Formula  Symmetry  System  Functional  Remark  Result
Si(100)-(2×1), with one H on each dimer atom, after replacing 5.1 H per nm² by Br  -  removal of one surface atom as SiBr4(g), 1.18 nm² cell  RPBE//r²SCAN+rVV10  not checked against measurements; an upper bound  lowest removal energy found among the sites, with any ligands supplied by the surface 4.60 eV
wurtzite AlN with Hf on 12.5% of the cation sites and compensating vacancies on 4.17% of the cation sites  -  stress-free, one quasi-random Al40Hf6N48 cell, single domain  r²SCAN+rVV10  not checked against measurements  e33 2.42 C m⁻²; e31 -0.59 C m⁻²; e15 -0.25 C m⁻²; clamped-film piezoelectric coefficient e31,f -1.65 C m⁻²
H impurity replacing O at the 180° DW on (010) in the polar o-phase (Pca2_1) of HfO2  -  defect of charge +1 at the 3-coordinated O site (0.25, 0.75, 0.25) in paraelectric parent coordinates, one per 53 Å² of wall, tetragonal pattern unreversed, polar layers unshifted, oxygen staying within its cation tetrahedron as the wall advances  r²SCAN on r²SCAN+rVV10 geometries  not checked against measurements; uncorrected for its images' field, which can attract the wall  Ea for the wall step through the defect, easier direction 0.145 eV; energy barrier for the domain wall to step through the defect in the harder direction 0.145 eV; highest overall energy barrier for domain-wall motion past the defect in the easier direction 0.327 eV; overall activation energy for the domain wall to cross the defect, harder direction 0.333 eV
α-quartz silica  -  C-for-Si substitution, spin-polarized, total moment 1 μB at charge state +1 and 0 μB at charge state 0  DFT (r2SCAN)  such values missed their lab check  relaxation energy in charge state 0, from the equilibrium geometry of charge state +1 2.68 eV
clean a-Al2O3 surface  -  reaction Ru(EtCp)2 → Ru(EtCp)* + EtCp* (Ru(EtCp)2 = bis(ethylcyclopentadienyl)ruthenium), A = 1.11 nm², P = 10 Pa  transition-state theory on ωB97M-V//r²SCAN+rVV10  r2SCAN+rVV10 missed its lab check on sticking probabilities; includes a rearrangement of the surface; one patch of a glass that a learned potential made; the saddle covers only part of the step  Arrhenius activation energy of the reaction from the adsorbed state at 250 °C 2.39 eV; log k (base 10, k in s⁻¹) for the surface reaction from the adsorbed state at 250 °C -9.2; log10 of the forward rate per site in s⁻¹ at 250 °C, ignoring the reverse reaction -9.2
a-InGaZnO4  -  O atom (bonded to 2 In, 1 Ga and 1 Zn at 1.80 to 2.37 Å), quenched sample no. 7, free of defects  DFT (r2SCAN)  such values missed their lab check; a learned potential made the glass; the sign means little, as η is near 1  ¹⁷O NMR quadrupolar coupling parameter C_Q -3.53 MHz; EFG asymmetry parameter η 0.93
CH2C(C)O adsorbed on Rh(211)  -  -  rev-vdW-DF2  this method missed its lab check  formation energy E_f with respect to gaseous CH4, H2O and H2 2.79 eV
CaHfO3 in its ilmenite form  -  at equilibrium lattice parameters  DFT (PBEsol)  not checked against measurements; the ilmenite-type cell's phonons weren't tested  excess energy over the perovskite form 128.2 meV per formula unit
gaseous SnH2(OH)2⁻  -  doublet, anion of: dihydridodihydroxotin  ωB97X-D3(BJ)  -  minimum center–ligand bond length r(Sn–H) 1.758 Å; maximum Sn–H distance (central atom to ligand) 1.829 Å; minimum center–ligand bond length r(Sn–O) 2.028 Å; maximum Sn–O distance (central atom to ligand) 2.133 Å; ∠H–Sn–H 100 degrees; minimum bond angle θ(H–Sn–O) 91 degrees
amorphous mixed oxide of indium, gallium and zinc in the atomic proportions 3:1:1  -  O atom (bonded to 3 In at 2.07 to 2.15 Å), quenched sample no. 3, free of defects  HSE06 on r²SCAN geometries  such values missed their lab check; a learned potential made the glass  ¹⁷O NMR quadrupolar coupling parameter C_Q 5.38 MHz
ZrO2 with the monoclinic P21/c structure and dual cation substitution by Gd (12.5%) and Ta (12.5%)  -  no applied stress, one SQS realization with cell contents Zr24Gd4Ta4O64  DFT (PBEsol)  not checked against measurements  energy difference from the polar Pca2_1 phase, E − E(Pca2_1) -31.3 meV per formula unit
gaseous ReO2H  -  name: hydridodioxorhenium  PBE0-D3(BJ)//ωB97X-D3(BJ)  not checked against measurements  vertical photodetachment energy of the anion 2.50 eV
V_O in a-Ga-Zn-O (Ga:Zn = 1:5)  -  realization no. 1 of the 150-atom cell, electron chemical potential at the CBM, atomic reference ½O2  DFT (r2SCAN)  a learned potential made the glass; not checked against measurements; corrected for the glass's own relaxation  defect formation energy at the lowest-energy site, q = +2 2.41 eV
Ir(CH2CCH2) adsorbed on Ir(111)  -  -  optB88-vdW//rev-vdW-DF2  the same calculation in rev-vdW-DF2 missed its lab check  ΔEf (vs. Ir(s), CH4(g), H2(g)) 3.69 eV
HfO2 on Ga-terminated GaAs(001)  -  mean line of the regular As atoms inside the GaAs in a stack  PBEsol ΔSCF on HSE06 geometries  one small model of the interface  As 3d binding energy relative to gas-phase AsH3 (solid referenced to the GaAs valence band maximum, gas to the vacuum level) -7.88 eV
CH3C(CH2)CH3 adsorbed on Si-terminated t-WSi2(112)  -  -  optB88-vdW//rev-vdW-DF2  the same calculation in rev-vdW-DF2 missed its lab check on binding energies  adsorption free energy in the harmonic approximation at 200 °C and 10 Pa 0.11 eV; adsorption free energy in the harmonic approximation at 300 °C and 10 Pa 0.39 eV; adsorption free energy in the harmonic approximation at 400 °C and 10 Pa 0.67 eV
monoclinic hafnium oxide  P21/c  interstitial C, spin-polarized, total moment 0 μB at charge state +2 and 1 μB at charge state +1  HISS  the host also self-traps holes; such values missed their lab check  vertical emission energy for radiative capture of a hole by the defect in charge state +1 2.35 eV; E_abs for hole photoemission to the valence band from q = +2 (vertical) 5.61 eV
wurtzite AlN co-doped with Sr (8.33% of cation sites) and Sn (8.33% of cation sites)  -  stress-free, Al40Sr4Sn4N48 SQS supercell, one configuration, monodomain  r²SCAN+rVV10  not checked against measurements  second-order elastic constant C11 324 GPa; second-order elastic constant C12 128 GPa; second-order elastic constant C13 107 GPa; second-order elastic constant C33 315 GPa; second-order elastic constant C44 94 GPa
the gas-phase dissociative electron attachment e⁻ + AuMe2(PMe3) → AuMe(PMe3) + CH3⁻  -  -  r²SCAN-D4//ωB97X-D3(BJ)  not checked against measurements  thermodynamic energy threshold E_thr at 0 K 0.37 eV
Ta substituting for Ni at the Σ3 (112)[1-10] symmetric tilt grain boundary in CsCl-type NiAl  -  substituting for Ni 1.3 Å from the boundary plane, one solute atom per 0.80 nm²  DFT (r2SCAN)  not checked against measurements  solute binding energy relative to a substitutional site in bulk NiAl, negative if bound -0.66 eV
a-GaZnO (Ga:Zn = 2:1)  -  O atom (neighbours Ga at 1.86 Å (which has 4 O), Ga at 1.89 Å (4 O), Ga at 2.20 Å (4 O); 1.62 Å from the defect) at an O vacancy (charge +1; the missing O was bonded to 3 Ga; nearest metals Ga at 1.6 Å, Ga at 1.9 Å, Ga at 2.1 Å, Zn at 3.2 Å and Ga at 3.2 Å)  DFT (r2SCAN)  a learned potential made the glass; this form is never the stable one in HSE06  s contribution to the local spin moment in the PAW sphere 0.013 electrons; p contribution to the atom's net spin in its projector augmented-wave (PAW) sphere 0.079 electrons
process SiF4 + H2O2 → HF + SiF3(OOH) in the aqueous phase  -  non-ionized species at 1 mol·L⁻¹ in pure water, solvent not modeled explicitly  PBE0-D3(BJ)/SMD//B3LYP-D4  checked against only a few measurements; the continuum hydrates HF too weakly  Gibbs free energy change for the reaction at 25 °C 53.5 kJ mol⁻¹
wurtzite GaN co-doped with Ca (25% of cation sites) and Sn (25% of cation sites)  -  stress-free, Ga24Ca12Sn12N48 SQS supercell, one configuration, monodomain  r²SCAN+rVV10  this method missed its lab check; the gap is narrow, which makes responses unsure  d33 piezoelectric coefficient 10.2 pm/V; d31 piezoelectric coefficient -4.7 pm/V; d15 piezoelectric coefficient -5.9 pm/V; substrate-clamped piezoelectric response d33,f along c 5.94 pm/V
a-Ga2O3  -  O atom (bonded to 3 Ga; 3.56 Å from the defect) at interstitial H (charge +1; as a hydroxyl; nearest metals Ga at 2.4 Å, Ga at 2.4 Å, Ga at 2.7 Å, Ga at 2.7 Å and Ga at 2.7 Å)  DFT (r2SCAN)  such values missed their lab check; a learned potential made the glass  ¹⁷O NMR quadrupolar coupling parameter C_Q 6.39 MHz; EFG asymmetry parameter η 0.81
a-InGaO (In:Ga = 3:1)  -  In atom (with a share of the trapped electrons; neighbours O at 2.04, 2.10 and 2.13 Å; nearest metal Ga at 2.50 Å; 3.95 Å from the defect) at interstitial H (charge -1; as a hydroxyl; nearest metals Ga at 2.5 Å, Ga at 2.5 Å, In at 2.5 Å, In at 2.6 Å and In at 2.7 Å)  HSE06 on r²SCAN geometries  such values missed their lab check, which had only other elements; a learned potential made the glass; metals trap two of the electrons, and in HSE06 such forms are almost never as stable as charge +1  ¹¹⁵In C_Q 376 MHz; EFG asymmetry parameter η 0.75
a-Si3N4 with an areal density of 4.3 per nm² for NH2 and 4.3 per nm² for NH  -  tetrakis(tert-butoxo)hafnium adsorbed on a full inhibitor layer of acetic acid (bound by AcOH + NH2* → C2H3O2* + NH3; 4.3 per nm²), less one molecule per cell,, cell footprint 1.16 nm²  ωB97M-V//r²SCAN+rVV10  not checked against measurements; crowded by its periodic images; one patch of a glass that a learned potential made; the slab has a lower form  adsorption energy for molecular (undissociated) adsorption, negative if favourable -1.50 eV
amorphous mixed oxide of indium, gallium and zinc in the atomic proportions 1:3:2  -  O atom (bonded to 2 Ga and 1 Zn; 3.74 Å from the defect) at an O vacancy (charge +2; the missing O was bonded to 1 Ga and 2 Zn; nearest metals Zn at 2.4 Å, Zn at 2.6 Å, Ga at 2.8 Å, Ga at 3.4 Å and Ga at 3.4 Å)  DFT (r2SCAN)  such values missed their lab check; a learned potential made the glass  ¹⁷O NMR quadrupolar coupling parameter C_Q 6.46 MHz; EFG asymmetry parameter η 0.39
gas-phase reaction [Lu(NEtMe)3]2 → 2 Lu(NEtMe)3  -  -  a collision-limit estimate on ωB97M-V//PBE0-D3(BJ)  not checked against measurements  maximum possible log10 k∞ at 200 °C, k∞ in s⁻¹ -9.0; maximum possible log10 k∞ at 300 °C, k∞ in s⁻¹ -3.9; maximum possible log10 k∞ at 400 °C, k∞ in s⁻¹ -0.3
gaseous SbF2  -  name: antimony difluoride  ωB97M-V//ωB97X-D3(BJ)  -  cation relaxation energy (E_relaxed − E_neutral geometry) -0.12 eV; energy of the relaxed anion relative to the anion at the neutral geometry -0.14 eV
amorphous mixed oxide of indium, gallium and zinc in the atomic proportions 4:1:1  -  In atom (bonded to 6 O; 3.96 Å from the defect) at an O vacancy (charge 0; the missing O was bonded to 3 In and 1 Zn; nearest metals In at 1.9 Å, In at 2.0 Å, In at 2.4 Å, Zn at 2.7 Å and Ga at 3.6 Å)  LAK on r²SCAN geometries  such values missed their lab check, which had only other elements; a learned potential made the glass; it may ionize in a larger cell  ¹¹⁵In C_Q -200 MHz
gas-phase reaction In(vinyl)3 → In(vinyl)2 + vinyl  -  -  ωB97M-V//PBE0-D3(BJ)  not checked against measurements  bond dissociation energy at 298 K (as an enthalpy) 306.7 kJ mol⁻¹; free energy change ΔG for the reaction at 298 K, 1 bar 252 kJ mol⁻¹; free energy change ΔG for the reaction at 500 K, 1 bar 212 kJ mol⁻¹; free energy change ΔG for the reaction at 700 K, 1 bar 173 kJ mol⁻¹
zinc-blende GaAs  F-43m  C on As's site next to interstitial H, in its lowest form at each charge  hybrid DFT (HSE06)  -  ΔE^f (q = 0, hydrostatic, ΔV/V0 = -1.5%) -80 meV; ΔE^f (q = 0, hydrostatic, ΔV/V0 = +1.5%) 74 meV; change in defect formation energy at -2% biaxial strain in the (001) plane, most favorable orientation, charge state 0 -137 meV; change in defect formation energy at +2% biaxial strain in the (001) plane, most favorable orientation, charge state 0 102 meV; ΔE_form (-1% strain, uniaxial stress ∥ [110], q = 0, most stable orientation) -57 meV; ΔE_form (+1% strain, uniaxial stress ∥ [110], q = 0, most stable orientation) -3 meV